Simulation summary

Task: estimate the r²SCAN result for Co2Au4Al2Si (space group I4/mmm).
Answer: shear modulus 38 GPa and Young modulus 106 GPa